- CoMn3Ni2Pt2 (C2/m, No. 12): DFT (PBEsol) density 12.11 g cm⁻³, average nearest-neighbor distance 2.585 Å, a-axis length 8.856 Å, cell length b 5.338 Å, cell parameter along the c axis 5.259 Å, lattice angle β of the conventional cell 126.2 degrees
- Ba2Na3P3Sr (Amm2, No. 38): DFT (PBEsol) density 3.643 g cm⁻³, average nearest-neighbor distance 3.038 Å, a-axis length 4.567 Å, cell length b 13.39 Å, cell parameter along the c axis 7.814 Å, average distance from Sr to its 11 nearest neighbors 3.402 Å
- ordered Ge1.5Sn1.5N4 (Pm, No. 6): DFT (PBEsol) density 5.662 g cm⁻³, average nearest-neighbor distance 1.894 Å, a-axis length 8.396 Å, cell length b 3.248 Å, cell parameter along the c axis 8.426 Å, lattice angle β of the conventional cell 118.9 degrees
- S2SeTe3Zn6 (P31m, No. 157): DFT (PBEsol) density 5.302 g cm⁻³, average nearest-neighbor distance 2.418 Å, a-axis length 7.045 Å, cell parameter along the c axis 6.690 Å, average distance from Se to its 4 nearest neighbors 2.502 Å, average distance from S to its 4 nearest neighbors 2.382 Å
- Al2N5Sc2Y (Immm, No. 71): DFT (PBEsol) density 4.611 g cm⁻³, average nearest-neighbor distance 2.133 Å, a-axis length 3.104 Å, cell length b 4.514 Å, cell parameter along the c axis 15.56 Å, average distance from Sc to its 6 nearest neighbors 2.221 Å
- Cu2O8SSe (Amm2, No. 38): DFT (PBEsol) density 4.426 g cm⁻³, average nearest-neighbor distance 1.637 Å, a-axis length 6.479 Å, cell length b 5.385 Å, cell parameter along the c axis 7.873 Å, average distance from Se to its 4 nearest neighbors 1.676 Å
- As7Bi (R3m, No. 160): DFT (PBEsol) density 6.541 g cm⁻³, average nearest-neighbor distance 2.572 Å, a-axis length 7.773 Å, cell parameter along the c axis 10.67 Å, average distance from Bi to its 6 nearest neighbors 2.882 Å, average distance from As to its 6 nearest neighbors 2.888 Å
- BaBiGaO2Sr5 (P4/mmm, No. 123): r2SCAN meta-GGA density 5.281 g cm⁻³, average nearest-neighbor distance 2.782 Å, a-axis length 5.154 Å, cell parameter along the c axis 10.49 Å, average distance from Ba to its 2 nearest neighbors 2.754 Å, average distance from Sr to its 2 nearest neighbors 2.569 Å
- In2N3Sc (Immm, No. 71): r2SCAN meta-GGA density 7.121 g cm⁻³, average nearest-neighbor distance 2.285 Å, a-axis length 3.269 Å, cell length b 4.651 Å, cell parameter along the c axis 9.712 Å, average distance from Sc to its 6 nearest neighbors 2.287 Å
- C6Nb2TaTi3 (P2/m, No. 10): r2SCAN meta-GGA density 7.518 g cm⁻³, average nearest-neighbor distance 2.178 Å, a-axis length 5.396 Å, cell length b 3.120 Å, cell parameter along the c axis 7.640 Å, lattice angle β of the conventional cell 90.08 degrees
- BrOY (P4/nmm, No. 129): DFT (PBE) density 4.468 g cm⁻³, average nearest-neighbor distance 2.556 Å, average distance from Br to its 18 nearest neighbors 3.839 Å
- Al3Ga5S4Se2Te2 (P1, No. 1): DFT (PBEsol) density 3.920 g cm⁻³, average nearest-neighbor distance 2.361 Å, a-axis length 6.959 Å, cell length b 6.966 Å, cell parameter along the c axis 10.02 Å, average distance from Al to its 4 nearest neighbors 2.404 Å
- B2NP (P-4m2, No. 115): DFT (PBE) density 3.154 g cm⁻³, average nearest-neighbor distance 1.740 Å, average distance from N to its 4 nearest neighbors 1.689 Å, average distance from P to its 4 nearest neighbors 1.894 Å
- CdCl12GeHf2 (R-3m, No. 166): rev-vdW-DF2 density 2.896 g cm⁻³, average nearest-neighbor distance 2.486 Å, a-axis length 12.01 Å, cell parameter along the c axis 13.33 Å, average distance from Cd to its 6 nearest neighbors 2.673 Å, average distance from Ge to its 6 nearest neighbors 2.702 Å
- InGa3O6 (R3): DFT (PBE) density 6.436 g cm⁻³, average nearest-neighbor distance 1.978 Å, a-axis length 5.197 Å, cell parameter along the c axis 13.90 Å, average distance from In to its 6 nearest neighbors 2.201 Å, average distance from Ga to its 6 nearest neighbors 2.044 Å
- ordered PbTe0.5Se0.5 (P4/mmm, No. 123): DFT (PBE) density 7.836 g cm⁻³, average nearest-neighbor distance 3.204 Å, average distance from Te to its 6 nearest neighbors 3.204 Å, average distance from Se to its 6 nearest neighbors 3.204 Å
- GeLi4O10Si3 (P1, No. 1): DFT-LDA density 2.821 g cm⁻³, average nearest-neighbor distance 1.685 Å, a-axis length 4.773 Å, cell length b 5.780 Å, cell parameter along the c axis 7.893 Å, average distance from Si to its 4 nearest neighbors 1.629 Å
- BeGa2Ta6Zn (Amm2, No. 38): DFT (PBEsol) density 13.86 g cm⁻³, average nearest-neighbor distance 2.484 Å, a-axis length 3.417 Å, cell length b 9.541 Å, cell parameter along the c axis 9.552 Å, average distance between each Be atom and its closest neighbour 2.268 Å
- Ag3H4LiPd2 (Amm2, No. 38): r2SCAN meta-GGA density 8.111 g cm⁻³, average nearest-neighbor distance 1.816 Å, a-axis length 4.571 Å, cell length b 4.575 Å, cell parameter along the c axis 10.72 Å, average distance between each Ag atom and its closest neighbour 1.975 Å
- BeCsF4Na (P63, No. 173): DFT (PBEsol) density 3.220 g cm⁻³, average nearest-neighbor distance 1.861 Å, a-axis length 5.539 Å, cell parameter along the c axis 9.351 Å, average distance from Cs to its 9 nearest neighbors 3.109 Å
- Ga4ScAlN6 (Cm): DFT (PBE) density 5.004 g cm⁻³, average nearest-neighbor distance 1.956 Å, a-axis length 11.90 Å, cell length b 3.251 Å, cell parameter along the c axis 7.705 Å, lattice angle β of the conventional cell 104.5 degrees
- SSe3Tl3V (R3m, No. 160): DFT (PBEsol) density 7.064 g cm⁻³, average nearest-neighbor distance 2.512 Å, a-axis length 10.85 Å, cell parameter along the c axis 6.455 Å, average distance between each Se atom and its closest neighbour 2.280 Å, average distance between each S atom and its closest neighbour 2.132 Å
- BaO6SrZr2 (I-42m, No. 121): DFT (PBE) density 5.707 g cm⁻³, a-axis length 5.887 Å, average distance from Zr to its 6 nearest neighbors 2.114 Å
- Co6N2TiV (Fm-3m, No. 225): DFT (PBEsol) density 7.790 g cm⁻³, average nearest-neighbor distance 2.010 Å, a-axis length 7.427 Å, average distance from V to its 12 nearest neighbors 2.626 Å, average distance from Ti to its 12 nearest neighbors 2.626 Å
- Cd2HgSe4Zn (Pc, No. 7): DFT (PBE) density 5.922 g cm⁻³, average nearest-neighbor distance 2.583 Å, a-axis length 7.458 Å, cell length b 8.630 Å, cell parameter along the c axis 7.444 Å, lattice angle β of the conventional cell 109.3 degrees
- Y2ScAlO6 (R3): DFT (PBEsol) density 4.796 g cm⁻³, average nearest-neighbor distance 2.013 Å, a-axis length 5.379 Å, cell parameter along the c axis 14.33 Å, average distance from Al to its 6 nearest neighbors 1.960 Å, average distance from Sc to its 6 nearest neighbors 2.128 Å
- Al2Ga2InN5 (Cm, No. 8): DFT (PBEsol) density 5.363 g cm⁻³, average nearest-neighbor distance 1.927 Å, a-axis length 10.66 Å, cell length b 3.206 Å, cell parameter along the c axis 7.884 Å, lattice angle β of the conventional cell 119.6 degrees
- Co4Fe4Mn3Si4V (P-43m, No. 215): DFT (PBE) density 7.389 g cm⁻³, average nearest-neighbor distance 2.414 Å, a-axis length 5.614 Å, average distance from V to its 8 nearest neighbors 2.417 Å, average distance from Mn to its 8 nearest neighbors 2.435 Å
- As2PSb (Pm, No. 6): DFT (PBEsol) density 5.574 g cm⁻³, average nearest-neighbor distance 2.488 Å, average distance from P to its 3 nearest neighbors 2.447 Å, average distance from Sb to its 3 nearest neighbors 2.716 Å
- C8Fe6OsRu (R3, No. 146): DFT-LDA density 8.739 g cm⁻³, average nearest-neighbor distance 1.870 Å, a-axis length 5.845 Å, cell parameter along the c axis 13.92 Å, average distance from Ru to its 4 nearest neighbors 1.997 Å, average distance from Os to its 4 nearest neighbors 1.998 Å
- ordered Zn0.5Cd0.5S (P-4m2, No. 115): DFT-LDA density 4.734 g cm⁻³, average nearest-neighbor distance 2.358 Å, average distance from Zn to its 4 nearest neighbors 2.315 Å, average distance from Cd to its 4 nearest neighbors 2.486 Å
- ordered Al0.75Ga0.25P (P-43m, No. 215): DFT (PBEsol) density 2.796 g cm⁻³, average nearest-neighbor distance 2.365 Å, a-axis length 5.463 Å, average distance from Al to its 4 nearest neighbors 2.366 Å